DFT results

crystal; space group; functional; remark; result; experiment
Ba2CrSbO6; Fm-3m; r2SCAN+rVV10; -; "highest magnetic moment on any atom 2.43 μ_B; magnetic polarization J 0.00 T; energy change from FM to the most stable non-FM ordering -6 meV per magnetic atom"; -
Tl2BrCl; R-3m; r2SCAN; -; volume 35.2 Å3/atom; -
cubic MnRb2F6; -; r2SCAN+U; -; ρ_calc 3.72 g/cm³; density 3.7 g/cm³ (cubic, K2PtCl6 type, flotation)
SrGa2N2; P63/mmc; r2SCAN; -; formation energy per atom -0.58 eV atom⁻¹; -
Ag7MnO2; R-3m, #166; r2SCAN; -; volume 15.2 Å3/atom; -
ReVY2N6; R3, #146; r2SCAN; -; computed energy gap 1.28 eV; -
Co2F7; P-1, #2; r2SCAN+U; -; "ρ_calc 3.91 g/cm³; ΔE vs. competing phases 51 meV atom⁻¹"; -
NiPdO3; R-3; r2SCAN+U; -; computed energy gap 1.71 eV; -
InBiSe3; Cmc2_1, #36; r2SCAN+rVV10; -; net magnetization 0.00 μB per atom; -
GePO2F5; C2, #5; HSE06; -; computed minimum direct band gap 7.38 eV; -
YLiF4; P4/nbm, #125; r2SCAN0; -; "computed minimum direct band gap 11.01 eV; ρ_calc 4.12 g/cm³; ΔE vs. competing phases 18 meV atom⁻¹"; "YLiF4 (scheelite, I41/a): band gap 10.3 eV (single crystal); YLiF4 (I41/a): density 3.995 g/cm³ (single crystal)"
C3NCl; P2_1/m, #11; r2SCAN+D4; -; "ρ_calc 1.61 g/cm³; ΔE vs. competing phases 760 meV atom⁻¹"; -
IrNi3Th2Ge4; P4mm, #99; r2SCAN; -; "ρ_calc 10.87 g/cm³; ΔE vs. competing phases 17 meV atom⁻¹; cohesive energy 5.61 eV atom⁻¹; electronic DOS g(EF) 0.47 per eV per atom"; -
CoB2O4; I-4, #82; r2SCAN; -; "highest magnetic moment on any atom 2.49 μ_B; magnetic polarization J 0.00 T; energy change from FM to the most stable non-FM ordering -6 meV per magnetic atom"; -
Co2EuGe2; I4/mmm, #139; r2SCAN; -; computed energy gap 0.00 eV; -
FeRb2I2Br2; P2_12_12, #18; r2SCAN+U; the magnetic order is undecided; "highest magnetic moment on any atom 3.56 μ_B; magnetic polarization J 0.13 T; energy change from FM to the most stable non-FM ordering 0.0 meV per magnetic atom"; -
NaRuO3; Pnna; r2SCAN; -; net magnetization 0.60 μB per atom; -
PtGeTe; Pca2_1, #29; r2SCAN; -; volume 20.9 Å3/atom; -
Mn4Co3S6Br2; P-4m2, #115; r2SCAN+rVV10; -; "ρ_calc 3.91 g/cm³; cohesive energy 4.20 eV atom⁻¹"; -
NbYSe2Br5; F222, #22; r2SCAN+D4; -; "ρ_calc 4.31 g/cm³; ΔE vs. competing phases 32 meV atom⁻¹"; -
CdNa2SbS4; P-4, #81; r2SCAN; -; net magnetization 0.00 μB per atom; -
Ba2SiOS3; P2_1/m, #11; PBE; -; formation energy per atom -1.94 eV atom⁻¹; -
KCs2As; P2_13, #198; PBE; -; "ρ_calc 3.51 g/cm³; cohesive energy 1.53 eV atom⁻¹"; -
Pa2VO6; C2/c; r2SCAN+rVV10; -; computed energy gap 0.13 eV; -
Pb3Hf2O7; I4/mmm; HSE06+D3; -; formation energy per atom -2.27 eV atom⁻¹; -
MnNa2Cl4; P4_2/mmc, #131; r2SCAN+U; -; "maximum altermagnetic spin splitting 0.14 eV; average altermagnetic spin splitting 0.019 eV; energy of the lowest non-altermagnetic order relative to the lowest altermagnetic order 1.0 meV per magnetic atom"; -
ThLaSb; P4/nmm, #129; r2SCAN+rVV10; -; bulk modulus K 64 GPa; -
FeMn3Nb2; P6_3/mmc, #194; r2SCAN; -; computed energy gap 0.00 eV; -
AlGaCu2S4; Pmn2_1, #31; r2SCAN; -; formation energy per atom -0.83 eV atom⁻¹; -
TaAlEu2O6; Fm-3m, #225; HSE06; -; "highest magnetic moment on any atom 6.86 μ_B; magnetic polarization J 1.38 T; energy change from FM to the most stable non-FM ordering 1 meV per magnetic atom"; -
TiNiMgO4; Imma, #74; r2SCAN+U; -; "ρ_calc 4.35 g/cm³; ΔE vs. competing phases 100 meV atom⁻¹"; -
K6Cs6As2Te3; R-3m, #166; PBE; -; net magnetization 0.00 μB per atom; -